formula, functional, remark, reaction energy (electronic) [eV], "free energy change of the reaction at 200 °C, 1 bar of each gas [eV]", "free energy change of the reaction at 300 °C, 1 bar of each gas [eV]", "free energy change of the reaction at 400 °C, 1 bar of each gas [eV]"
reaction Mo((CH3)3CN)2(N(CH3)2)2(g) + 6 N2H4(g) → Mo(s) + 12 HCN(g) + 21 H2(g) + 2 N2(g), optB88-vdW//rev-vdW-DF2, "this method missed its lab check, putting depositions too far uphill", 18.83, -4.75, -8.53, -12.37
"deposition of solid Ru from gaseous Ru(PF3)5 and CH3CH2OH by Ru(PF3)5 + 15 CH3CH2OH → Ru + 15 CH3CHO + 5 PH3 + 15 HF, with all other species gaseous", r²SCAN+rVV10//rev-vdW-DF2, "this method missed its lab check, putting depositions too far uphill", 25.93, 8.85, 5.92, 2.99